DFT results

In4AsP3 (Amm2) by the study of doping limits (r2SCAN, against HSE06's band edges) → n-type doping limit below the conduction band minimum -0.98 eV, p-type doping limit above the VBM -0.47 eV
PrFe4B4 (P4_2/n) by DFT (r2SCAN) → mean atomic volume 11.0 Å3/atom
CsMo3Se3 (P6_3/m) by DFT (r2SCAN) → formation energy per atom -0.87 eV per atom
InAl2N3 (Cmc2_1) by the Wannier-Mott model (on r2SCAN's masses and permittivity) (remark: by the Wannier-Mott model) → theoretical excitonic binding energy entering the optical bandgap 0.10 eV
Li2HfSe3 (C2/m), neutral vacancy on the selenium sublattice by r2SCAN+rVV10 → change in total supercell magnetisation on introducing a vacancy 0.00 μ_B
Y2PtGe (P2_1/m), interstitial beryllium atom by DFT (r2SCAN) → binding energy of a single interstitial Be atom -1.22 eV, ΔV on adding one Be atom 7.0 Å3, difference in total cell magnetic moment (with minus without one interstitial Be atom) 0.00 μ_B
Ca47MnSn16O16 (I4/mmm) by DFT (r2SCAN) → theoretical electronic band gap 0.07 eV
Chevrel-phase Mo3Te4(10-11) surface by RPBE → surface energy γ 0.14 J m⁻²